{"formula": "CaNiSi5", "sg": "P4mm", "xc": "r2SCAN meta-GGA", "ΔHf [eV per atom]": -0.2}
{"formula": "BaCd2As2", "sg": "Pnma, orthorhombic", "xc": "DFT (PBE)", "V/N [Å3/atom]": 28}
{"formula": "CrVO4-type indium vanadate", "xc": "DD-r²SCANH with spin-orbit coupling", "calculated VBM–CBM gap [eV]": 5.8}
{"formula": "MgVO4H2", "sg": "P2/c, monoclinic", "xc": "r²SCAN+D3", "crystallographic density Dx [g cm⁻³]": 3.75}
{"formula": "SrZnIn", "sg": "P-6m2, hexagonal", "xc": "r2SCAN meta-GGA", "V/N [Å3/atom]": 27}
{"formula": "SrZnHf2O6", "sg": "R3, rhombohedral", "xc": "HSE06 hybrid DFT", "calculated VBM–CBM gap [eV]": 5.2}
{"formula": "K3P7", "sg": "R3m, rhombohedral", "xc": "HSEsol", "net magnetization [μB/atom]": 0.0}
{"formula": "Na2ZnSnO4", "sg": "Pc, monoclinic", "xc": "DFT (PBE)", "calculated min. direct gap [eV]": 1.81}
{"formula": "Cr(SO4)(OH)", "sg": "C2/c, monoclinic", "xc": "DFT (PBE)", "calculated min. direct gap [eV]": 1.66}
{"formula": "BeHfN2", "sg": "P2_1/c, monoclinic", "xc": "r2SCAN meta-GGA", "net magnetization [μB/atom]": 0.0}
{"formula": "NaBC2", "sg": "C2", "xc": "r2SCAN meta-GGA", "ΔHf [eV per atom]": -0.1}
{"formula": "double perovskite Cs2BiInBr6", "sg": "Fm-3m, cubic", "xc": "HSE06 hybrid DFT", "calculated VBM–CBM gap [eV]": 0.7}